Computed values

Within HSE06 hybrid DFT, the complex formed by Zr substituting for Hf and Si substituting for Hf in orthorhombic HfO2 (Pca2_1) (charge +1, spin 1/2, about C1 symmetry, nucleus: Hf with 7 O at 2.10 to 2.24 Å, 3.62 Å from the atom with the most spin) (remark: the electron may be partly the host's own; the isotropic part lacks core polarization) is found to have a ¹⁷⁷Hf isotropic hyperfine parameter a_iso of -7.99 MHz and a dipolar ¹⁷⁷Hf hyperfine coupling constant T (A∥ = a_iso + 2T) of 0.23 MHz.
Within HSE06 hybrid DFT, Sr substituting for Hf in ordered Hf0.5Zr0.5O2 (Pc) (polar orthorhombic phase, Hf and Zr in alternate (001) planes, charge -1, spin 1/2, about C1 symmetry, nucleus: Hf with 7 O at 2.03 to 2.26 Å, 2.08 Å from the atom with the most spin) (remark: this charge is never the stable one; the isotropic part lacks core polarization) is found to have a ¹⁷⁷Hf isotropic hyperfine parameter a_iso of -25.7 MHz and a dipolar ¹⁷⁷Hf hyperfine coupling constant T (A∥ = a_iso + 2T) of -0.81 MHz.